Computed values

With DFT (r2SCAN), we obtain for ordered Mg4.5Hg0.5Al2Se8 in C2 a volume per atom of 26.1 Å³ per atom.
With HSE06+D3, we obtain for a neutral vacant Te site in Cs8PbSn3Te12 in C2 (tellurium-rich environment) a defect formation energy of 0.62 eV.
With r2SCAN+D4, we obtain for Rh2BiSb in P21/m a volume per atom of 19.4 Å³ per atom.
Calculations on the (11-20) surface of TiTa4Re4Os in R-3m with DFT (r2SCAN) yield a work function Φ of 4.82 eV.
With DFT (r2SCAN), we obtain for Mg5RhPd5Bi in Pmmm a formation enthalpy of -0.58 eV/atom.
With r2SCAN+rVV10, we obtain for LiRa2BiSe in P63/mmc a volumetric mass density of 6.70 g/cm^3, a formation energy with respect to competing phases of 8 meV/atom and an E_coh per atom of 3.49 eV/atom.
With HSE06 with spin-orbit coupling where it matters, at 300 K, we obtain for pyrochlore yttrium zirconate an electron density-of-states effective mass (HSE06) of 0.73 m₀.
Calculations on Ti4Au4N3 in R-3m with DFT (r2SCAN) yield a shear modulus of elasticity of 69 GPa and a Young modulus of 185 GPa.